Computed values

HISS gives a (110) slab of La$_2$InGe (#38) (9.4 Å thick layer) a calculated electronic band gap of 0.00 eV. hybrid DFT (HSE06) gives Pt-site Au in PtZn$_7$ (#225) (1/4 substitution) (remark: doubtful) a substitutional energy of 1.32 eV. DFT (r2SCAN) predicts that a (11$\bar{2}$0) slab of Zr$_4$SnC$_2$Sb (#187) (5.1 Å thick layer) (remark: doubtful) has a density of electronic states g(E) within roughly 0.2 eV on either side of the Fermi level of 0.520 states/eV per atom. HLE17 predicts that mercury(II) cyanamide (#14) has a calculated maximum gap around the Fermi energy of 2.168 eV and a calculated E$_{gap}$ (HOMO-LUMO) of 2.168 eV.